Computed values

Ba2InSnAs (P2_1/m, no. 11)
functional: PBEsol
formation energy from the elements: -0.74 eV per atom

Ti5Mo3 (Pmm2)
functional: SG4
formation energy from the elements: -0.05 eV per atom